DFT results

When the initial uptake of HfCl4 with no inhibitor on Si(100)-(2×1), with one OH and one H on each dimer, and every OH on the same side of the row versus amorphous SiO2 with 4.1 OH per nm² (precursor pressure at the surface 10 Pa) is calculated with transition-state theory on HSE06-D3(BJ)//r2SCAN+rVV10 (no better than guessing on published processes) (remark: r2SCAN+rVV10 missed its lab check on sticking probabilities; first steps on ideal surfaces, not a film's selectivity; one patch of a glass that a learned potential made; the slab has a lower form; this approach missed its lab check on selectivity), the log10 of the uptake rate on hydroxylated Si over that on SiO2 (150 °C) is 0.0, the log10 of the uptake rate on hydroxylated Si over that on SiO2 (250 °C) is 0.0 and the log10 of the uptake rate on hydroxylated Si over that on SiO2 (350 °C) is -0.2.